Calculated properties

Crystal, Case, Functional, Remark, Log10 of the uptake rate on Mo(110) over that on SiO2 (250 °C)
bare Mo(110) vs. a-SiO2 (4.1 OH/nm²), "initial uptake of MoOCl4 after the inhibitor (dimethylamino)trimethylsilane (100 Pa; a layer with a one-molecule gap in each cell wherever it stays), precursor supplied at 10 Pa", transition-state theory on optB88-vdW//r2SCAN+rVV10 (no better than guessing on published processes), "r2SCAN+rVV10 missed its lab check on sticking probabilities; first steps on ideal surfaces, not a film's selectivity; one patch of a glass that a learned potential made; the slab has a lower form; this approach missed its lab check on selectivity; uptake on Mo(110) may be too high", 6.2